SnGe3 (No. 115) by SCAN => density of states within about 0.2 eV of the Fermi energy 0.044 states/eV per atom
PtNi2CuAl4 (No. 99) by DFT (PBEsol) => calculated E_gap 0.00 eV
Pb4Te3Se (No. 221) by DFT (PBEsol) => enthalpy of formation -0.38 eV atom⁻¹
CrFeIr2 (Pmmm), +1% biaxial strain in the (001) plane by MACE-MPA-0 (machine-learned potential) => elastic strain energy 4.724 meV atom⁻¹, mean in-plane normal stress in the tension-positive convention 5.525 GPa
Nb7Sn (I4/mmm) by AM05 => density of states within about 0.2 eV of the Fermi energy 1.163 states/eV per atom
BaRhCoSn2 (No. 129) by SevenNet-l3i5 (machine-learned potential) => average volume per atom 22.8 Å3/atom
Kr (Fm-3m), at 4 GPa by DFT-LDA => reciprocal of the direction-averaged inverse hole effective mass 0.937 m₀
Te2O2SeS (Pm), -2% biaxial strain in the (001) plane by SevenNet-l3i5+D3(BJ) (machine-learned potential) (remark: doubtful: it relaxed to a cell whose proportions differ from the given one's by over 8%) => average volume per atom 17.5 Å3/atom
MnIr4CuAl2 (No. 123), at the lattice parameters of MnIr4CuGa2 by GAM => density of states within about 0.4 eV of the Fermi energy 0.679 states/eV per atom, maximum spin magnetic moment on a single atom 3.703 μB
W2CoAl3 (No. 166), +3% biaxial strain parallel to (0001) by DFT-LDA => density of states within about 0.2 eV of the Fermi energy 0.318 states/eV per atom
TaNb2CrN4 (No. 160) by BEEF-vdW => average volume per atom 10.4 Å3/atom
CoCu4In (No. 216), -0.8% biaxial strain parallel to (001) by mBEEF (remark: doubtful: the cells may be in different spin or electronic states, so their differences needn't come from the stated change) => density of states within about 0.2 eV of the Fermi energy 1.012 states/eV per atom, spin polarization around the Fermi energy -63.94 %, maximum spin magnetic moment on a single atom 1.822 μB
C4H8N10O8 (No. 2), +3% biaxial strain parallel to (001) by HSE06+D3(BJ) (remark: doubtful) => reciprocal of the direction-averaged inverse hole effective mass 6.245 m₀
MgAg4Sn (No. 216) by DFT (PBEsol) => enthalpy of formation -0.07 eV atom⁻¹
Pt3Ni3GeSi2 (No. 119), external pressure of 6 GPa by MS-PBEl => average volume per atom 13.8 Å3/atom
FeBr3 (No. 148) by HSE06 hybrid DFT (remark: not the ground state) => magnetization M 1.25 μ_B/atom
Ni5TlAs (No. 123) by PET-OMat-S (machine-learned potential) => C44 54.62 GPa, Hill-averaged Poisson ratio 0.354, speed of sound (longitudinal, polycrystalline) 4.593 km/s, vt (polycrystal) 2.186 km/s, θD^el 307.7 K
UCo2Ni2Sn (No. 44), +1.2% biaxial strain parallel to (100) by DFT (PBEsol) => calculated E_gap 0.00 eV
InLiO2 (P63/mmc) by HSE06 hybrid DFT (remark: doubtful) => reciprocal of the direction-averaged inverse hole effective mass 1.724 m₀
LuNi2TaO6 (R3) by DFT (PBEsol) (remark: doubtful) => average electron effective mass 3.21 m₀
Ta3TiC2Si2 (No. 156) by optB86b-vdW => calculated E_gap 0.00 eV
Co2Ag3Al3 (P4/mmm), at 7.5 GPa by vdW-DF-cx => density of states within about 0.2 eV of the Fermi energy 0.501 states/eV per atom, spin polarization around the Fermi energy 7.12 %, maximum spin magnetic moment on a single atom 0.286 μB
Li2HgSnS2Te2 (Fmm2) by r2SCAN meta-GGA => median photon energy hν for optical transitions 4.632 eV
LaTlInAsSe4 (P2/m) by SCAN (remark: doubtful: it includes the strain energy of another functional's geometry) => enthalpy of formation -0.83 eV atom⁻¹